Calculated properties

Within ωB97M-V//r²SCAN+rVV10, the reaction Al(CF3COO)2* + F* → Al vacancy + AlF(CF3COO)2(g) at a top Al atom (originally bonded to 3 O and 3 F) on surface-fluorinated α-Al2O3(0001), 15.3 F nm⁻² (A = 1.37 nm² per surface cell) (remark: not checked against measurements; a state may be metastable) is found to have a desorption energy of the etch product of 3.02 eV.
The reaction Sn(CH3CN)2* + 4 F* → Sn vacancy + SnF4(CH3CN)2(g) at a top Sn atom (originally bonded to 6 F) on SnF4(001) (A = 1.65 nm² per surface cell) was studied in r²SCAN+rVV10 (remark: not checked against measurements; a state may be metastable), where its desorption energy of the etch product equals 4.84 eV.
The reaction Zr(CF3COO)* + 3 F* → Zr vacancy + ZrF3(CF3COO)(g) at a top Zr atom (originally bonded to 6 F; already out on the surface, 6.4 Å from its lattice site) on fluorinated m-ZrO2(-111) with 18.0 F/nm² (reconstructed surface, 1.33 nm² cell) was studied in RPBE//r²SCAN+rVV10 (remark: not checked against measurements; a state may be metastable; the surface has many rebuilt forms, and lower ones may exist; the surface is metastable, as it has a lower form), where its desorption energy of the etch product equals 0.50 eV.
Within RPBE//r²SCAN+rVV10, the reaction Al(PEt3)* + 3 F* → AlF3(PEt3)(g) at the added Al atom (originally bonded to 5 F) on α-AlF3(01-12) with a single AlF3 ad-unit (A = 1.92 nm² per surface cell) (remark: not checked against measurements; a state may be metastable) is found to have a desorption energy of the etch product of 0.72 eV.
The reaction ZrBr4* → ZrBr4(g) at the added Zr atom (originally bonded to 6 F) on β-ZrF4(100) with one added ZrF4 unit (1.54 nm² cell) was studied in ωB97M-V//r²SCAN+rVV10 (remark: not checked against measurements; a state may be metastable), where its desorption energy of the etch product equals 1.47 eV.
The reaction La(CF3COO)3* → La vacancy + La(CF3COO)3(g) at a top La atom (originally bonded to 8 Cl) on LaCl3(10-10) (A = 1.96 nm² per surface cell) was studied in ωB97M-V//r²SCAN+rVV10 (remark: not checked against measurements), where its desorption energy of the etch product equals 5.65 eV.
Within RPBE//r²SCAN+rVV10, the reaction YBr* + 2 F* → Y vacancy + YF2Br(g) at a top Y atom (originally bonded to 8 F) on YF3(010) (A = 1.66 nm² per surface cell) (remark: not checked against measurements) is found to have a desorption energy of the etch product of 3.18 eV.
Within rev-vdW-DF2//r²SCAN+rVV10, the reaction Sn(Me2amd)2* + 2 F* → Sn vacancy + SnF2(Me2amd)2(g) (Me2amd = N,N'-dimethylacetamidinate) at a top Sn atom (originally bonded to 5 O and 1 F) on fluorinated rutile SnO2(110), with 9.3 F per nm² (1.29 nm² cell) (remark: not checked against measurements; a state may be metastable; sensitive to the slab's thickness) is found to have a desorption energy of the etch product of 3.58 eV.
Within rev-vdW-DF2//r²SCAN+rVV10, the reaction Sc(SCH3)* + 2 F* → Sc vacancy + ScF2(SCH3)(g) at a top Sc atom (originally bonded to 5 F) on fivefold-coordinated site on ScF3(100) (A = 1.62 nm² per surface cell) (remark: not checked against measurements; includes a rearrangement of the surface; the vacancy's form may be peculiar to r2SCAN+rVV10) is found to have a desorption energy of the etch product of 5.36 eV.
The reaction Sr(dmae)* + F* → Sr vacancy + SrF(dmae)(g) (dmae = 2-dimethylaminoethoxide) at a top Sr atom (originally bonded to 7 F) on SrF2(111) (A = 1.29 nm² per surface cell) was studied in HSE06-D3(BJ)//r²SCAN+rVV10 (remark: not checked against measurements), where its desorption energy of the etch product equals 6.72 eV.
The reaction Ni(CH3COO)2* → Ni(CH3COO)2(g) at the added Ni atom (originally bonded to 3 Ni) on Ni(111) slab with an adatom (A = 1.30 nm² per surface cell) was studied in RPBE//r²SCAN+rVV10 (remark: not checked against measurements; a structure isn't fully relaxed; another spin state is close in energy), where its desorption energy of the etch product equals 0.71 eV.
Within HSE06-D3(BJ)//r²SCAN+rVV10, the reaction Ga(HCOO)* + 2 F* → GaF2(HCOO)(g) at the added Ga atom (originally bonded to 6 F) on GaF3(01-12) with one added GaF3 unit (2.01 nm² cell) (remark: not checked against measurements; a state may be metastable) is found to have a desorption energy of the etch product of 2.71 eV.
Within HSE06-D3(BJ)//r²SCAN+rVV10, the reaction Y(CH3COO)3* + 3 H* (on O) → Y vacancy holding 3 H + Y(CH3COO)3(g) at a top Y atom (originally bonded to 5 O) on bare bixbyite-type Y2O3(111) (A = 1.94 nm² per surface cell) (remark: not checked against measurements; a state may be metastable) is found to have a desorption energy of the etch product of 6.61 eV.
The reaction Cu(acnac)* → Cu vacancy + Cu(acnac)(g) (acnac = 4-iminopent-2-en-2-olate) at a top Cu atom (originally bonded to 3 Cl) on CuCl(110) (1.60 nm² cell) was studied in r²SCAN+rVV10 (remark: not checked against measurements; the whole slab distorted, so it may not be the real surface), where its desorption energy of the etch product equals 2.65 eV.
The reaction Ni(PMe3)2* + 2 F* → Ni vacancy + NiF2(PMe3)2(g) at a top Ni atom (originally bonded to 5 F) on NiF2(110) (A = 1.20 nm² per surface cell) was studied in r²SCAN+rVV10 (remark: not checked against measurements), where its desorption energy of the etch product equals 4.59 eV.
Within RPBE//r²SCAN+rVV10, the reaction CaCl2(NH3)* + 2 H* (on O) → Ca vacancy holding 2 H + CaCl2(NH3)(g) at a top Ca atom (originally bonded to 5 O) on pristine CaO(100) surface (A = 1.37 nm² per surface cell) (remark: not checked against measurements; a state may be metastable) is found to have a desorption energy of the etch product of 2.07 eV.
The reaction NiBr2* → NiBr2(g) at the added Ni atom (originally bonded to 4 Cl) on (10-14) NiCl2 with one additional NiCl2 unit (A = 1.44 nm² per surface cell) was studied in RPBE//r²SCAN+rVV10 (remark: not checked against measurements; its electronic state is in doubt), where its desorption energy of the etch product equals 0.07 eV.
The reaction Co(PEt3)2* + 2 Cl* → CoCl2(PEt3)2(g) at the added Co atom (originally bonded to 4 Cl) on (10-14) CoCl2 with one additional CoCl2 unit (A = 1.49 nm² per surface cell) was studied in HSE06-D3(BJ)//r²SCAN+rVV10 (remark: not checked against measurements; another spin state is close in energy), where its desorption energy of the etch product equals 2.03 eV.
The reaction Ca(C2H5)* + F* → Ca vacancy + CaF(C2H5)(g) at a top Ca atom (originally bonded to 7 F) on CaF2(111) (A = 1.52 nm² per surface cell) was studied in HSE06-D3(BJ)//r²SCAN+rVV10 (remark: not checked against measurements), where its desorption energy of the etch product equals 6.09 eV.
The reaction In(CF3COO)* + 2 F* → In vacancy + InF2(CF3COO)(g) at a top In atom (originally bonded to 6 F) on InF3(01-12) (A = 1.17 nm² per surface cell) was studied in r²SCAN+rVV10 (remark: not checked against measurements), where its desorption energy of the etch product equals 5.20 eV.
Within RPBE//r²SCAN+rVV10, the reaction Zr(PEt3)2* + 4 F* → ZrF4(PEt3)2(g) at the added Zr atom (originally bonded to 6 F) on β-ZrF4(100) with one added ZrF4 unit (A = 1.54 nm² per surface cell) (remark: not checked against measurements; a state may be metastable; crowded by its periodic images) is found to have a desorption energy of the etch product of -0.17 eV.
Within HSE06-D3(BJ)//r²SCAN+rVV10, the reaction Zn(SMe2)2* + 2 Cl* → Zn vacancy + ZnCl2(SMe2)2(g) at a top Zn atom (originally bonded to 4 Cl) on (100) facet of δ-ZnCl2 (A = 1.82 nm² per surface cell) (remark: not checked against measurements; a state may be metastable) is found to have a desorption energy of the etch product of 2.02 eV.
Within rev-vdW-DF2//r²SCAN+rVV10, the reaction Cu(SCH3)2* → Cu vacancy + Cu(SCH3)2(g) at a top Cu atom (originally bonded to 4 Cl) on CuCl2(001) (A = 1.67 nm² per surface cell) (remark: not checked against measurements; a lower magnetic state may exist; its electronic state is in doubt) is found to have a desorption energy of the etch product of 3.44 eV.
Within ωB97M-V//r²SCAN+rVV10, the reaction In(NH2)3* → In vacancy + In(NH2)3(g) at a top In atom (originally bonded to 3 O and 3 F) on fluorine-terminated bixbyite-type In2O3(111) with a F surface density of 3.4 nm⁻² (A = 1.78 nm² per surface cell) (remark: not checked against measurements) is found to have a desorption energy of the etch product of 5.97 eV.